Simulation summary

[SevenNet-l3i5 (machine-learned potential)] C54 TiSi2 in Fddd, (001) surface, 4.3 Å film: E_surf = 1.66 J/m^2
[r2SCAN] Pt2Mo-type Ni₂V, (001) slab, 7.4 Å film (remark: doubtful: it includes the strain energy of another functional's geometry): E_surf = 3.00 J/m^2
[MACE-MPA-0 (machine-learned potential)] cubic lanthanum dihydride, (110) slab, 4.0 Å film: E_surf = 0.78 J/m^2
[PET-MAD-S 1.6 (machine-learned potential)] hcp aluminium in P6₃/mmc, (101̄0) slab, 12.3 Å film: E_surf = 0.96 J/m^2 [measured: Al (Fm-3m): mean surface energy 0.98 J/m² (solid-vapor surface)]
[MACE-MPA-0 (machine-learned potential)] ε-titanium(II) oxide, (101̄0) slab, 7.3 Å film: E_surf = 1.16 J/m^2
[EAM (force field)] Ni₂PtFe in Pmmm, (110) slab, 6.3 Å film: E_surf = 2.19 J/m^2
[WC] chalcopyrite CGSe, (110) slab, 7.9 Å film: E_surf = 0.46 J/m^2
[WC] HfSiC2 in P3m1, (11-20) surface, 5.0 Å film (remark: doubtful: it includes the strain energy of another functional's geometry): E_surf = 1.93 J/m^2